Simulation summary

CdNi3S4 [Pm-3n, No. 223] / r²SCAN / shear modulus 35 GPa / Young's modulus 95 GPa
RbCN [Imm2, No. 44], compare: mixture / LDA / volume in LDA 23.63 Å³ per atom / formation energy in LDA -0.235 eV per atom [experiment: RbCN (Fm-3m): formation enthalpy -117 kJ/mol (298.15 K)]
Rb2PtI2Br4 [I4/mmm, No. 139] / r2SCAN+rVV10 / energy of formation -1.09 eV per atom
TlCrSe2 [R3m, No. 160] / HSE06 / calculated band gap 0.19 eV